AgScSi$_2$O$_6$ in C2/c, #15, temperature: 300; r2SCAN meta-GGA; r2SCAN phonon thermal conductivity κ$_{ph}$ in the direction of best heat conduction at 300 K: 4.66 W m⁻¹ K⁻¹; isotopically pure average lattice thermal conductivity at 300 K (r2SCAN, BTE): 3.30 W m⁻¹ K⁻¹; four-phonon scattering fraction for heat-carrying modes at 300 K from the Boltzmann transport equation with r2SCAN: 15.2 %; mean free path above which phonons carry half of the heat at 300 K (Boltzmann transport, r²SCAN): 4.2 nm; κ$_{lat}$ along the a axis at 300 K from the phonon Boltzmann equation in r2SCAN: 2.71 W m⁻¹ K⁻¹; component of the lattice thermal conductivity tensor along b at 300 K (DFT-r2SCAN, BTE): 2.53 W m⁻¹ K⁻¹
LiPrO2 in P21/c; HSE06 hybrid DFT (remark: 4f levels left out); calculated energy gap: 4.96 eV
Mg$_{15}$NiO$_{16}$ in P4/mmm, #123; r2SCAN+U (remark: without scattering by spins); κ$_{ph}$,a (300 K, r2SCAN+U BTE): 36.39 W m⁻¹ K⁻¹; lattice contribution to the thermal conductivity along b at 300 K (Peierls–Boltzmann equation, r2SCAN with a Hubbard U correction): 36.39 W m⁻¹ K⁻¹; phonon thermal conductivity in the c direction at 300 K from the BTE with r2SCAN+U force constants: 39.81 W m⁻¹ K⁻¹; largest eigenvalue of κ$_{lat}$ (r2SCAN+U, phonon BTE, T = 300 K): 39.81 W m⁻¹ K⁻¹; r2SCAN+U BTE mean phonon thermal conductivity at 300 K neglecting phonon-isotope scattering: 39.74 W m⁻¹ K⁻¹
YMnTe$_4$ in P4/nmm, #129; r2SCAN+rVV10, from the optical spectrum; plasma frequency ω$_p$ of the free electrons: 4.88 eV
CuFe$_2$Se$_3$ in Pnma, #62; r2SCAN meta-GGA; highest magnetic moment on any atom: 3.31 μB; saturation magnetic polarisation J$_s$: 0.00 T; energy by which FM order is favored over the best competing order: -335 meV per magnetic atom
SnSb$_4$ in R$\bar{3}$m, #166, spin-restricted; r2SCAN+rVV10; volumetric mass density: 6.66 g/cm3; cohesive energy: 2.91 eV atom⁻¹; total DOS at the Fermi energy: 0.352 per eV per atom
Zr$_2$B$_2$N in R$\bar{3}$m, #166, spin-orbit: if heavy; r2SCAN meta-GGA; electron-phonon resistivity at 300 K along the direction of highest conductivity: 12.08 micro-ohm cm; ratio of the largest to the smallest principal resistivity: 1.06; phonon-limited resistivity at 77 K from the Ziman formula (r2SCAN, including any spin-orbit correction): 0.82 micro-ohm cm; phonon-limited TCR at 300 K (r2SCAN, including any SOC correction): 0.470 % per K; Drude relaxation time at 300 K (r2SCAN, with any spin-orbit correction): 11.3 fs; r2SCAN plasma energy including any spin-orbit correction: 5.88 eV
Dy$_9$S$_8$F$_{11}$ in Imm2, #44; r2SCAN+rVV10; volume: 15.1 Å^3/atom
luzonite-type InGa3P4 in P-43m; r2SCAN meta-GGA; volumetric mass density: 4.31 g/cm3; energy relative to competing phases: 25 meV atom⁻¹; cohesive energy: 3.52 eV atom⁻¹
WB6C6N6 in R-3; r2SCAN meta-GGA; volumetric mass density: 3.82 g/cm3; energy relative to competing phases: 372 meV atom⁻¹; cohesive energy: 6.81 eV atom⁻¹; total DOS at the Fermi energy: 0.11 per eV per atom
MnNi$_4$Al$_2$Ge in R$\bar{3}$m, #166; r2SCAN meta-GGA; K$_0$: 170 GPa
Ba$_2$PbTiO$_6$ in P4mm, #99; r2SCAN meta-GGA; splitting between the lowest and next conduction bands at the conduction band minimum: 2.57 eV; closest approach in energy of the top valence band to the next lower band around the VBM: 0.20 eV; effective hole mass m$_h$* along the direction of smallest mass: 1.05 m0; depth of the highest opposite-spin valence state below the valence band maximum: 0.00 eV; energy separation between the highest and second-highest valence bands at the VBM k-point: 0.29 eV
actinium oxide in Ia$\bar{3}$, #206, temperature: 300; Boltzmann equation in PET-MAD, on a structure that the potential relaxed and DFT didn't; direction-averaged lattice thermal conductivity at 300 K from the phonon BTE with a machine-learning interatomic potential: 4.59 W m⁻¹ K⁻¹; largest principal value of the lattice thermal conductivity tensor at 300 K (machine learning interatomic potential, phonon BTE): 4.59 W m⁻¹ K⁻¹; LTC in the most thermally resistive direction at 300 K from the phonon Boltzmann equation with MLIP force constants: 4.59 W m⁻¹ K⁻¹; κ$_{ph}$ anisotropy ratio (max/min, 300 K, MLFF + BTE): 1.00; orientation-averaged phonon thermal conductivity at 300 K excluding phonon-isotope scattering (BTE with MLIP force constants): 4.59 W m⁻¹ K⁻¹; avg. phonon linewidth/frequency (300 K, BTE, ML potential): 2.75 %
monoclinic dysprosium oxide in C2/m, #12; r2SCAN meta-GGA; phonon thermal conductivity κ$_{ph}$ in the direction where it is highest, from the Boltzmann equation with r2SCAN at 300 K: 4.64 W m⁻¹ K⁻¹
LiPr$_2$FeO$_6$ in P2$_1$/c, #14; r2SCAN meta-GGA; K$_0$: 109 GPa
Li$_2$CeP$_2$ in P$\bar{3}$m1, #164; r2SCAN+rVV10; magnetization M: 0.00 Bohr magnetons per atom